Calculated properties

| Formula | System | Theory | Remark | Ga 1s XPS binding energy shift (initial-state approximation) referenced to the mean of all Ga sites in the defect-free film [eV] | Defect-induced initial-state shift in the Ga 1s binding energy of the same atom [eV] |
|---|---|---|---|---|---|
| amorphous Ga-Zn-O with Ga:Zn = 5:1 | Ga atom (neighbours O at 1.95, 1.98, 2.07, 2.12 and 2.13 Å; H at 1.71 Å; nearest metal Ga at 2.69 Å; 1.71 Å from the defect) at an O vacancy holding two H (charge 0; as two H on metals; the missing O was bonded to 3 Ga; nearest metals Ga at 1.7 Å, Ga at 1.9 Å, Ga at 2.1 Å, Zn at 2.9 Å and Ga at 3.0 Å) | r²SCAN | not checked against measurements; a learned potential made the glass; with the core hole its sign may differ | -0.01 | 0.14 |